First-principles data

surface-bound CH₃CH₂CH on silicon-terminated Mo₅Si₃(110) | rev-vdW-DF2 | shortest bond from adsorbate C to surface Si 1.93 Å | C-H bond length within the adsorbate 1.10 Å | C-C bond length within the adsorbate 1.53 Å
CH adsorbed on silicon-terminated TaSi₂(101̄2) after deposition of 15.7 at./nm² of silicon, 1.53 nm² surface supercell | rev-vdW-DF2 (remark: the surface itself rearranges; the layer rearranges into a higher form than its reference, and a lower one may exist; an adsorbed state may be short-lived; the layer has a lower arrangement that the search missed; the layer is metastable) | shortest bond from adsorbate C to surface Si 1.88 Å | C-H bond length within the adsorbate 1.10 Å
CHC* on Ni/Si-terminated NiSi(111) precovered with 13.0 O*/nm², 1.16 nm² surface supercell | rev-vdW-DF2 (remark: the surface itself rearranges; the layer rearranges into a lower form than its reference; the layer has a lower arrangement that the search missed; may include a further rebuilding of the surface) | shortest bond from adsorbate C to surface Si 1.85 Å | shortest bond from adsorbate C to surface Ni 2.12 Å | C-C bond length within the adsorbate 1.42 Å | C-H bond length within the adsorbate 1.11 Å
adsorbed CH on Sc–Si-terminated ScSi(010) (lattice constants ordered c < a < b) | rev-vdW-DF2 | shortest bond from adsorbate C to surface Si 1.85 Å | shortest bond from adsorbate C to surface Sc 2.32 Å | C-H bond length within the adsorbate 1.11 Å
CH3 adsorbed on Si-terminated tetragonal WSi2(112) precovered with 4.8 CH3 per nm², 1.24 nm² surface supercell | rev-vdW-DF2 | shortest bond from adsorbate C to surface Si 1.93 Å | C-H bond length within the adsorbate 1.10 Å
CH₃ on Ru/Si-terminated RuSi(110) (CsCl type) with 14.4 Si/nm² precoverage, 0.97 nm² surface supercell | rev-vdW-DF2 (remark: the surface itself rearranges; the layer rearranges into a higher form than its reference, and a lower one may exist) | shortest bond from adsorbate C to surface Si 1.90 Å | C-H bond length within the adsorbate 1.10 Å